Crystal & Space group & Theory & Remark & Energy of mixing from ZrSn2Se6 and ZrMo2Se6 in the P-31c structure [meV/atom] \\
\hline
Zr$_2$Sn$_3$MoSe$_{12}$ & P312 & r²SCAN+rVV10 & doubtful: it includes the strain energy of another functional's geometry & 16.00 \\